Q: What does DFT-r2SCAN give for CoNi2 (space group I4/mmm)?
A: The ρλ along the worst axis is 9.37 ×10⁻¹⁶ Ω m² and the charge-current spin polarization Pj is 45 %.